First-principles data

LaAcBeS4 (Imma)
functional: DFT-r2SCAN
magnetic moment: 0.0 Bohr magnetons per atom

palladium diarsenide (C2/c)
functional: DFT-r2SCAN
magnetic moment: 0.0 Bohr magnetons per atom

Li2SrCa2Ge2Te4Se2 (R-3m)
functional: r2SCAN+rVV10
magnetic moment: 0.0 Bohr magnetons per atom

AlSi2ON3 (P6_3/m)
functional: DFT-r2SCAN
magnetic moment: 0.0 Bohr magnetons per atom

GeWO5 (I-4)
functional: DFT-r2SCAN
magnetic moment: 0.0 Bohr magnetons per atom

MgNbB4 (Immm)
functional: DFT-r2SCAN
magnetic moment: 0.0 Bohr magnetons per atom

Ir4BeSi2 (Pnma)
functional: DFT-PBEsol
magnetic moment: 0.0 Bohr magnetons per atom

HfCu (P4/nmm)
functional: DFT-r2SCAN
magnetic moment: 0.0 Bohr magnetons per atom

TlCu3In6GeTeSe12 (R3)
functional: r2SCAN+rVV10
magnetic moment: 0.0 Bohr magnetons per atom

Ir2WO6 (P42/mnm)
functional: DFT-r2SCAN
magnetic moment: 0.0 Bohr magnetons per atom

Mg3Pd5Cu (I4mm)
functional: DFT-r2SCAN
magnetic moment: 0.0 Bohr magnetons per atom

LiMn4Ge3Te8 (P4mm)
functional: DFT-r2SCAN
magnetic moment: 0.0 Bohr magnetons per atom

Li2CaO (P3m1)
functional: DFT-r2SCAN
magnetic moment: 0.0 Bohr magnetons per atom

calcium tellurite (Pnma)
functional: DFT-r2SCAN
magnetic moment: 0.0 Bohr magnetons per atom

Zr2H3S2 (R3m)
functional: DFT-r2SCAN
magnetic moment: 0.0 Bohr magnetons per atom

scandium(III) sulfide (Fddd)
functional: r2SCAN+rVV10
magnetic moment: 0.0 Bohr magnetons per atom